{"compound": "zeta-Cu10Sn3", "space_group": "P63/m", "method": "GGA-PBEsol", "density [g/cm^3]": 9.27, "energy relative to competing phases [meV atom⁻¹]": 19, "electronic density of states at the Fermi level N(EF) [per eV per atom]": 0.23, "experiment": "Cu10Sn3 (ζ-bronze, P63): density = 8.95 g/cm³ (directly measured density)"}